When Ba2Zn (space group I4/mcm) is calculated with DFT (PBEsol) (remark: without LO-TO splitting), the highest Γ-point phonon frequency is 100 cm^-1.

When BiSbAs2 (space group R3m) (+1% uniaxial strain along [1-100], other dimensions held) is calculated with DFT-LDA (remark: without LO-TO splitting), the highest Γ-point phonon frequency is 209 cm^-1.